polar orthorhombic HfO2 [Pca2_1, No. 29], oxygen self-interstitial (O_i), charge -1, spin 1/2, about C1 symmetry, nucleus: Hf with 8 O at 2.06 to 2.49 Å, 2.1 Å from the atom with the most spin by HSE06 (remark: this charge is never the stable one; the electron may be partly the host's own; the isotropic part lacks core polarization) => ¹⁷⁷Hf HFC principal value Aii (lowest in magnitude) -23.7 MHz, ¹⁷⁷Hf A-tensor eigenvalue of intermediate magnitude -25.8 MHz, ¹⁷⁷Hf principal hyperfine coupling constant (largest in magnitude) -26.9 MHz